First-principles data

- amorphous InGaZnO4 quenched at 270 K/ps, O atom (bonded to 3 In and 1 Zn; 3.47 Å from the defect) at an O vacancy holding one H (charge -1; as H on metal; the missing O was bonded to 2 In and 2 Zn; nearest metals Zn at 1.8 Å, In at 2.1 Å, Zn at 2.1 Å, In at 2.4 Å and Ga at 3.3 Å): HSE06 on r2SCAN geometries (remark: such values missed their lab check; a learned potential made the glass; it may ionize in a larger cell; metals trap two of the electrons, and in HSE06 such forms are almost never as stable as charge +1) quadrupole coupling C_Q of ¹⁷O 3.91 MHz
- MoF6 on the (110) surface of molybdenum precovered with 5.3 NH species per nm², A = 1.12 nm²: r2SCAN+rVV10//rev-vdW-DF2 (remark: the same calculation in rev-vdW-DF2 missed its lab check on clean surfaces; the layer rearranges into a higher form than its reference, and a lower one may exist) adsorption energy (negative if bound) -3.34 eV, change in adsorption energy from the clean surface (positive if weaker) 0.04 eV
- bare TiN(100), C atom (bonded to 3 H and Si; one of 3 alike) of intact adsorbed trimethyl(pyrrolidino)silane, coverage 0.86 per nm²: r2SCAN ΔSCF on r2SCAN+rVV10 geometries (remark: not checked against measurements; the hole is probably overscreened in this small cell) core-level C 1s binding-energy shift (relative to C bonded to 3 H and Si in gaseous SiMe3(NC4H8), after adding the adsorbate-free surface's work function) -1.22 eV, final-state (screening) part of the C 1s shift (relative to C bonded to 3 H and Si in gaseous SiMe3(NC4H8), after adding the adsorbate-free surface's work function) -2.10 eV
- fluorine-on-oxygen substitutional defect in amorphous indium-gallium-zinc oxide (In:Ga:Zn molar ratio of 1:3:2), O site originally coordinated by two Ga (1.82, 1.88 Å) and one Zn (1.94 Å), Fermi level at the CBM, referenced to ½F2 and ½O2: HSE06 (relaxed in HSE06) (remark: a learned potential made the glass; not checked against measurements; one site in one model) formation energy (charge +1) -0.27 eV
- W(110) with a (2×1) overlayer of 0.5 ML O in threefold hollow sites, reaction Hf(NMe2)4 → Hf(NMe2)3* + NMe2* (Hf(NMe2)4 = tetrakis(dimethylamido)hafnium), 1.13 nm² supercell, gas pressure 10 Pa: transition-state theory on rev-vdW-DF2//r2SCAN+rVV10 (remark: this method missed its lab check on sticking probabilities; no saddle was found; the adsorbed molecule has a nearly broken bond) log10 of the forward rate per site in s⁻¹, ignoring the reverse reaction (250 °C) 4.1
- bare TiN(100) versus amorphous SiO2 with 4.1 OH per nm², initial uptake of bis(ethylbenzene)molybdenum after the inhibitor aniline (100 Pa; a layer with a one-molecule gap in each cell wherever it stays), precursor at 10 Pa: transition-state theory on rev-vdW-DF2//r2SCAN+rVV10 (no better than guessing on published processes) (remark: this method missed its lab check on sticking probabilities; first steps on ideal surfaces, not a film's selectivity; one patch of a glass that a learned potential made; the limits are for a further step that takes 1 s or no time; the slab has a lower form; this approach missed its lab check on selectivity; uptake on SiO2 is rough; uptake on TiN(100) is rough) lower limit of log10 of the uptake rate on TiN(100) over that on SiO2 (150 °C) -10.5, lower limit of log10 of the uptake rate on TiN(100) over that on SiO2 (250 °C) -8.5, lower limit of log10 of the uptake rate on TiN(100) over that on SiO2 (350 °C) -6.8, upper limit of log10 of the uptake rate on TiN(100) over that on SiO2 (150 °C) -8.2, upper limit of log10 of the uptake rate on TiN(100) over that on SiO2 (250 °C) -4.0, upper limit of log10 of the uptake rate on TiN(100) over that on SiO2 (350 °C) -0.7
- gas-phase dissociation AlMe2(SH) → AlMe2 + SH: B2GP-PLYP-D3(BJ)//ωB97X-D3(BJ) (remark: not checked against measurements) bond dissociation energy at 0 K 4.16 eV
- amorphous 1:4:1 indium-gallium-zinc oxide, Zn atom (neighbours O at 1.92, 1.96 and 1.98 Å; H at 1.70 Å; nearest metal Ga at 2.88 Å; 1.7 Å from the defect) at an O vacancy holding one H (charge 0; as H on metal; the missing O was bonded to 1 In, 1 Ga and 1 Zn; nearest metals Ga at 1.7 Å, In at 1.8 Å, Zn at 2.1 Å, Ga at 3.5 Å and Zn at 3.6 Å): r2SCAN (remark: not checked against measurements; a learned potential made the glass; it may ionize in a larger cell; the isotropic part lacks core polarization; this form is never the stable one in HSE06) isotropic ⁶⁷Zn hyperfine coupling 104 MHz, principal ⁶⁷Zn hyperfine value (smallest in size) 97.0 MHz, principal ⁶⁷Zn hyperfine value (middle in size) 98.0 MHz, principal ⁶⁷Zn hyperfine value (largest in size) 116 MHz